[r2SCAN ΔSCF] InGaZnO4 (P2/m), F on O's site next to interstitial F, Ga and Zn ordered in rows, charge 0, on the O site with 2 Ga at 1.89 to 1.90 Å and 2 Zn at 1.99 to 2.34 Å, atom: F with 2 Ga at 1.83 to 1.98 Å and 1 F at 2.24 Å, part of the defect (remark: such values missed their lab check, which had only other elements): F 1s core-level shift with respect to F_O in the +1 charge state = -0.65 eV, initial-state contribution to the F 1s core-level shift relative to substitutional F on the O site in charge state +1 = -1.12 eV, final-state component of the F 1s CLS (vs. F_O with q = +1) = 0.47 eV
[RPBE] a 3-atom Ir cluster on Cu(100), unreacted with the surface (remark: the same calculation in r2SCAN+rVV10 missed its lab check; rests on an intact structure that is metastable against reacting with the surface): energy of the heaped or upright form less the flat-lying form = 1.42 eV
[detailed balance with unit sticking on r2SCAN+rVV10//rev-vdW-DF2] SiF₂* on Ir(211) (remark: the same calculation in rev-vdW-DF2 missed its lab check on binding energies): log10(k_d/s⁻¹) for desorption at 200 °C = -24.7, log10(k_d/s⁻¹) for desorption at 300 °C = -17.5, log10(k_d/s⁻¹) for desorption at 400 °C = -12.4
[PBE0-D3(BJ)//ωB97X-D3(BJ)] reactant-side complex (gas-phase oxidative addition, Ru(CO)₃ + HCl → RuHCl(CO)₃), S = 0 (remark: not checked against measurements): H_rel (298 K, separated reactants as zero) = -68.9 kJ/mol
[r2SCAN+rVV10] polar orthorhombic (Pca21) HfO2 with Ca on 6.25% of the cation sites and compensating vacancies on 3.12% of the O sites, (001) film at +2% biaxial strain, one quasi-random Hf30Ca2O62 cell, single domain, axis 1 the long one and 3 along the polarization as counted from fluorite (remark: not checked against measurements): elastic stiffness coefficient c44 (Voigt notation) = 83 GPa, elastic stiffness coefficient c55 (Voigt notation) = 63 GPa, elastic stiffness coefficient c66 (Voigt notation) = 96 GPa
[harmonic transition-state theory on rev-vdW-DF2] ALD surface step HI* + Cl* → HCl* + I* on Ru(0001) with 7.9 nm⁻² of preadsorbed Cl, in-plane cell area 1.02 nm² (remark: this method missed its lab check on clean surfaces' barriers; the barrier may be too high, as the path starts above the reactants' lowest state): common logarithm of the rate constant of the back reaction in s⁻¹ per site, at 300 °C and unit coverages = 0.5
[LAK ΔSCF on r2SCAN geometries] amorphous Ga2O3, Ga atom (neighbours O at 1.86, 1.87, 1.88 and 1.90 Å; nearest metal Ga at 2.89 Å; 2.11 Å from the defect) at an O vacancy (charge +2; the missing O was bonded to 3 Ga; nearest metals Ga at 1.9 Å, Ga at 2.0 Å, Ga at 2.1 Å, Ga at 2.7 Å and Ga at 2.9 Å) (remark: not checked against measurements; a learned potential made the glass; without the cell's charged background, about 0.2 eV higher per unit of positive charge): E_B(Ga 2p) − ⟨E_B(Ga 2p, defect-free film)⟩ = 0.59 eV
[harmonic transition-state theory on RPBE//rev-vdW-DF2] reaction MoH2Cp2* → MoHCp2* + H* on Mo(110) precovered with 11.4 NH per nm², in-plane cell area 1.75 nm² (remark: it may split as it lands; may be too fast, as any rise to the separated fragments isn't counted; the reactant is unbound in this method, so this means little): log10(k_f/s⁻¹) at 200 °C = -16.1, log10(k_f/s⁻¹) at 300 °C = -11.0, log10(k_f/s⁻¹) at 400 °C = -7.5
[HSE] α-quartz silica (P3₂21), vacancy–vacancy complex (V_{Si}–V_{O}), spin magnetic moments of 1 and 0 μB in charge states +1 and 0, respectively (remark: one charge is never the lowest (negative U)): (+/0) level relative to the valence band maximum = 1.23 eV, (+/0) level's depth below the conduction band minimum = 6.59 eV
[r2SCAN+rVV10] tetragonal P42/nmc HfO₂ with Gd and Ta substituting 3.12% and 3.12% of the cations, respectively, 0 GPa, Hf₃₀GdTaO₆₄ quasirandom supercell, single configuration (remark: the cell is held, and may deform if free; the atoms moved further after the cell was relaxed, which leaves some stress): effective polar vibrational mode frequency = 171 1/cm
[r2SCAN+rVV10] otherwise H-saturated Si(001)(2×1), reaction SiH3* + H* → SiH2* + H2(g) (elimination from an adsorbed fragment; the group's H leaves with the other site's H) at the two atoms of one dimer (Si-SiH3 and Si-H), A = 2.36 nm² per surface cell (remark: not checked against measurements): energy barrier = 2.74 eV, effective energy barrier including the desorption step (largest climb from any state to any later state) = 2.74 eV
[DD-RSH-CAM] wurtzite GaN (P63mc), interstitial Ni (remark: a lower state may be missing; this method missed its lab check on levels): luminescence band width at room temperature for capture of a hole by the defect with charge +1 = 0.60 eV
[HISS] monoclinic hafnium oxide (P2₁/c), substitutional phosphorus on the hafnium site, N↑ − N↓ equivalent to 0 μB at q = +1 and 1 μB at q = 0, higher-lying local minimum at q = 0 (remark: one charge is never the lowest (negative U); from an extrapolated curve; such values missed their lab check): reorganization energy in charge state 0, from the optimized geometry of charge state +1 = 1.25 eV, Huang–Rhys factor in charge state 0, starting from the geometry of charge state +1 = 40
[r2SCAN with semicore states] amorphous mixed oxide of indium, gallium and zinc in the atomic proportions 2:1:1, O atom (bonded to 2 Ga and 1 Zn at 1.84 to 2.02 Å), defect-free quenched configuration #4 (remark: such values missed their lab check; a learned potential made the glass): NQCC C_Q for ¹⁷O = 5.29 MHz
[r2SCAN+rVV10 + harmonic transition-state theory on rescaled rev-vdW-DF2 geometries and vibrations] H diffusion from below toward the Si-terminated (111) facet of C54 TiSi₂, axes a < b < c, the most weakly bound atom of an adsorbed layer of 10.3 H atoms/nm² (7 per cell), with the others left on the surface, from its most stable site 2.15 to 4.3 Å deep to that up to 2.15 Å deep, no tunneling (remark: not checked against measurements; the clean surface is partly reconstructed; the shallow and deep sites lie at nearly one depth; the layer reconstructs the surface, and other reconstructions may be lower): log10 k (k in s⁻¹) at 200 °C = 11.9, log10 k (k in s⁻¹) at 300 °C = 12.2, log10 k (k in s⁻¹) at 400 °C = 12.3
[HSE06+D3(BJ)] Se vacancy near the interface of h-BN on monolayer WSe2, 1.6 Å into monolayer WSe₂ from interface 2, site bonded to 3 W (remark: one site in one model): net magnetic moment (spin only) in charge state -1 = 1 μB, shortest W–W internuclear distance across the vacancy with defect charge q = -1 = 3.03 angstrom, largest local magnetic moment by Hirshfeld analysis, on W, charge state -1 = 0.51 μB